First-principles data

| compound | case | theory | remark | result |
|---|---|---|---|---|
| AlMe3 adsorbed on bare anatase TiO2(101) | molecular adsorption, coverage 0.86 nm⁻² | HSE06-D3//r2SCAN+rVV10 | not checked against measurements | adsorption energy (against half a free Al2Me6 molecule) -1.28 eV |
| H adatom on Cu(100) | 1.7 hydrogen atoms per square nanometre, energetically most favourable site | r2SCAN+rVV10 on rescaled rev-vdW-DF2 geometries | the same calculation in rev-vdW-DF2 missed its lab check on pure metals | adsorption energy (H taken from gaseous ½ H2, negative if exothermic) -0.25 eV |
| AlCl3 on the fluorinated (0001) surface of wurtzite ZnO, bridging F density 5.6 nm⁻² | molecular adsorption, coverage 0.92 nm⁻² | HSE06-D3//r2SCAN+rVV10 | not checked against measurements; partly dissociated, with a bond stretched by over 18%; the slab has an unscreened polarization field; at best metastable, as a reacted form is lower in r2SCAN+rVV10; a bond of the surface opens | adsorption energy (against half a free Al2Cl6 molecule) -3.08 eV |
| AlMe3 adsorbed on zinc-blende ZnS(110), with one H2S for each top Zn, a third of them split into SH and H | coverage 0.82 per nm², intact | HSE06-D3//r2SCAN+rVV10 | not checked against measurements | adsorption energy (against half a free Al2Me6 molecule) -0.53 eV |
| AlMe2Cl adsorbed on chlorinated α-Al2O3(0001), with 5.1 terminal Cl and 5.1 bridging OH per nm² | molecular adsorption, coverage 0.73 nm⁻² | RPBE-D3//r2SCAN+rVV10 | not checked against measurements | adsorption energy (against half a free [AlMe2Cl]2 molecule) 0.02 eV |
| AlMe3 adsorbed on a free monolayer of WSe2 | molecular adsorption, coverage 0.66 nm⁻² | r2SCAN+rVV10 | not checked against measurements | adsorption energy (against half a free Al2Me6 molecule) 0.02 eV |
| N/IrSi(011) (Si-terminated surface) | axes b < a < c, 1.3 N atoms/nm², most stable site | r2SCAN+rVV10 on rescaled rev-vdW-DF2 geometries | the same calculation in rev-vdW-DF2 missed its lab check on pure metals | adsorption energy (N taken from gaseous NH3 minus 3/2 H2, negative if exothermic) 1.65 eV |
| AlMe2Cl adsorbed on α-quartz SiO2(0001) with 9.7 geminal silanols per nm² | molecular adsorption, coverage 0.70 nm⁻² | ωB97M-V//r2SCAN+rVV10 | the same calculation in r2SCAN+rVV10 missed its lab check | adsorption energy (against half a free [AlMe2Cl]2 molecule) -0.58 eV |
| O/TaSi2(10-12) (Si-terminated surface) | 1.0 oxygen atoms per square nanometre, energetically most favourable site | rev-vdW-DF2 | this method missed its lab check on pure metals | adsorption energy (O taken from gaseous H2O minus H2, negative if exothermic) -1.56 eV |
| trimethylaluminium on clean TiN(100) | molecular adsorption, coverage 0.86 nm⁻² | vdW-DF2 | the same calculation in r2SCAN+rVV10 missed its lab check | adsorption energy (against half a free Al2Me6 molecule) -1.09 eV |
| AlMe2Cl adsorbed on diamond(100)-(2×1), with one H on each dimer atom | molecular adsorption, coverage 0.99 nm⁻² | RPBE-D3//r2SCAN+rVV10 | not checked against measurements | adsorption energy (against half a free [AlMe2Cl]2 molecule) 0.14 eV |
| AlMe3 adsorbed on bare bixbyite In2O3(111) | molecular adsorption, coverage 0.56 nm⁻² | RPBE-D3//r2SCAN+rVV10 | not checked against measurements; at best metastable, as a reacted form is lower in r2SCAN+rVV10 | adsorption energy (against half a free Al2Me6 molecule) -1.47 eV |
| InN(0001)-(2×2):H with N adatoms | reaction GaCH3(g) → GaCH3* (adsorption of a growth species), 1.30 nm² surface cell | r2SCAN+rVV10 | not checked against measurements; a bond of the slab itself opens | adsorption energy (negative if bound) -2.64 eV |
| C adatom on Mo(110) | 1.8 carbon atoms per square nanometre, energetically most favourable site | BEEF-vdW on rescaled rev-vdW-DF2 geometries | the same calculation in rev-vdW-DF2 missed its lab check on pure metals | adsorption energy (C taken from gaseous CH4 minus 2 H2, negative if exothermic) 1.14 eV |
| AlMe2Cl adsorbed on GaAs(110), with one OH on each top Ga and one H on each top As | molecular adsorption, coverage 0.74 nm⁻² | RPBE-D3//r2SCAN+rVV10 | not checked against measurements; the surface is metastable, as it has a lower form; at best metastable, as a reacted form is lower in r2SCAN+rVV10 | adsorption energy (against half a free [AlMe2Cl]2 molecule) -1.09 eV |
| Si adatom on Rh(100) | 1.7 silicon atoms per square nanometre, energetically most favourable site | rev-vdW-DF2 | this method missed its lab check on pure metals | adsorption energy (Si taken from solid Si, negative if exothermic) -2.00 eV |